Calculated properties

Compound, Symmetry, Theory, Log moment slope with log volume, Hydrostatic bulk modulus [GPa]
Nb2Ni3Si, R-3m, DFT-r2SCAN, 1.20, 223
V2Pt9In, No. 123, DFT-r2SCAN, 1.43, 240
V12MnAl3, Pmmm, DFT-r2SCAN, 2.94, 165
Ni2FeGa, Fm-3m, DFT-r2SCAN, 0.65, 185
Zr4Co4Ge7, No. 139, DFT-r2SCAN, 5.55, 157
V15Rh, Pm-3m, DFT-r2SCAN, 16.1, 184
HfVGa, No. 74, DFT-r2SCAN, 2.72, 120
Mn3GeC, No. 63, DFT-r2SCAN, 1.05, 125
HfCuAl, No. 74, DFT-r2SCAN, 0.54, 136
Sr5Al, No. 123, DFT-r2SCAN, -0.35, 15.4
Ba5Sr4Mg, No. 123, DFT-r2SCAN, -0.18, 10.7
TiCoPtZn, No. 216, DFT-r2SCAN, 0.97, 184
Sc9MgHf2, No. 123, DFT-r2SCAN, 2.43, 58.9
Sc5ZrRh4, No. 123, DFT-r2SCAN, 4.75, 119
NaVSe2, No. 166, DFT-r2SCAN, 0.15, 51.3
V2CoPt9, No. 123, DFT-r2SCAN, 0.80, 252
Ni6GaGe, No. 123, DFT-r2SCAN, 1.20, 209
V2WRu3, P4/mmm, DFT-r2SCAN, 4.97, 286
V3Mn5, No. 65, DFT-r2SCAN, 1.11, 89.9
Sc3Mg4Ag, No. 123, DFT-r2SCAN, 0.89, 53.8
Ba6RuAu, No. 148, DFT-r2SCAN, -0.87, 12.6
Hf6FeZn2, No. 189, DFT-r2SCAN, 5.15, 110
YFeAl, Imma, DFT-r2SCAN, 0.85, 81.7
Ti6TaZn5, No. 71, DFT-r2SCAN, 3.36, 123